Computed values

Q: What does r²SCAN + one-dimensional multiphonon theory with HSE06 coupling give for a nearest-neighbor O_N–V_N pair in wurtzite GaN (spin-polarized, total moment 1 μB at charge state +1 and 0 μB at charge state 0) (remark: such values missed their lab check badly, and real capture can be far faster)?
A: The direct multiphonon-emission cross section for conduction-band electron capture at 300 K, q = +1 is 5.3e-15 cm².

Q: What does DD-r²SCAN + one-dimensional multiphonon theory with HSE06 coupling give for a nearest-neighbor Si_Hf–V_O pair in monoclinic HfO2 (No. 14) (oxygen site having 3 hafnium neighbours, mean distance 2.08 Å, excess of spin-up over spin-down worth 1 μB at charge +1 and 0 μB at charge 0, charge 0 relaxed to a metastable form) (remark: one charge is never the lowest (negative U); near or past the s-wave limit, so it only shows fast capture; such values missed their lab check badly, and real capture can be far faster)?
A: The direct multiphonon-emission cross section for conduction-band electron capture at 300 K, q = +1 is 2.7e-13 cm².